Computed values

- adsorbed H atom on an isolated single layer of 2D antimony in the buckled honeycomb phase: HSE (remark: such sites, shapes and spins missed their lab check) perpendicular height of the H atom above the sheet's outermost atomic plane for q = 0 1.33 angstrom, Bader charge on H (q = 0) -0.33 e, spin magnetic moment per supercell, charge state -1 0.0 μB, separation between the H atom and its closest neighbour, Sb, for q = -1 1.77 angstrom, perpendicular height of the H atom above the sheet's outermost atomic plane for q = -1 1.19 angstrom, Bader charge on H (q = -1) -0.38 e
- lone H adatom on free-standing phosphorene-like (puckered) monolayer SnSe: HSE (remark: such sites, shapes and spins missed their lab check) perpendicular height of the H atom above the sheet's outermost atomic plane for q = 0 1.74 angstrom, Bader charge on H (q = 0) -0.34 e, spin magnetic moment per supercell, charge state -1 0.0 μB, separation between the H atom and its closest neighbour, Sn, for q = -1 1.95 angstrom, perpendicular height of the H atom above the sheet's outermost atomic plane for q = -1 0.34 angstrom, Bader charge on H (q = -1) -0.45 e